DFT results

InTmRb2I6 in R-3, no. 148
functional: r2SCAN+rVV10
nearest-neighbour bond length d(Tm–I): 2.98 Å
nearest-neighbour bond length d(In–I): 3.37 Å
nearest-neighbour bond length d(Rb–I): 3.64 Å

SnZn2Pt8 in C2/m, no. 12
functional: r²SCAN
nearest-neighbour bond length d(Pt–Zn): 2.63 Å
nearest-neighbour bond length d(Pt–Sn): 2.71 Å

Sn2Zn4Sc3 in C2/m, no. 12
functional: r²SCAN
shortest Zn–Zn distance: 2.42 Å
nearest-neighbour bond length d(Zn–Sn): 2.64 Å
nearest-neighbour bond length d(Sc–Zn): 2.89 Å

Cr4GeS8 in F-43m
functional: r²SCAN
nearest-neighbour bond length d(Ge–S): 2.28 Å
nearest-neighbour bond length d(Cr–S): 2.32 Å